At the HSE06 hybrid DFT level, W_Al in YAG (YAG) (substitutional site 16a, coordination number 6 with O ligands, mean bond length at the site 1.92 Å) (remark: spin-orbit coupling matters here, and is left out; less sure for a partly filled d or f shell; the host's gap may be too narrow) shows a trap level Et − Ev (2+/3+) of 2.48 eV, a trap depth Ec − Et (2+/3+) of 3.81 eV, a trap level Et − Ev (+/2+) of 3.40 eV, a trap depth Ec − Et (+/2+) of 2.90 eV, a trap level Et − Ev (0/+) of 4.36 eV and a donor ionization energy (0/+) of 1.94 eV.

At the r2SCAN meta-GGA level, interstitial O in amorphous In-Ga-Zn oxide (In:Ga:Zn = 4:2:3) (at a site where it rests at charge 0 as a peroxide ion, with O bonded to Zn at 1.91 Å, Zn at 2.05 Å, and O bonded to In at 2.13 Å, In at 2.28 Å, In at 2.52 Å) (remark: a learned potential made the glass; not checked against measurements, and a related check on crystals missed; one site in one model) shows a trap level Et − Ev (2-/0) of 0.75 eV.

According to r2SCAN+rVV10 with spin–orbit coupling, (NH₂)_Se in free-standing monolayer 2H-WSe₂ (remark: such values missed their lab check) has a trap level Et − Ev (0/+) of 0.79 eV, a donor ionization energy (0/+) of 0.63 eV, a position of the +1/0 defect transition level relative to E_vac of -4.30 eV, an acceptor ionization energy (-/0) of 1.63 eV, a trap depth Ec − Et (-/0) of -0.22 eV and a position of the 0/-1 defect transition level relative to E_vac of -3.46 eV.

According to DD-r2SCAN, O on C's site next to P on Si's site in 3C-SiC (F-43m) (in its lowest form at each charge) (remark: the pair may not be bound; not checked against measurements) has a trap level Et − Ev (2+/3+) of 0.38 eV, a pressure derivative of the (+3/+2) level position above the valence-band maximum of 7 meV/GPa and a pressure coefficient of the energy separation from the (+3/+2) level up to the CBM of -9 meV/GPa.